Simulation summary

MgSnI4 (P-3m1) / r2SCAN+rVV10 / E_hull (compound itself excluded from the hull): 14 meV atom⁻¹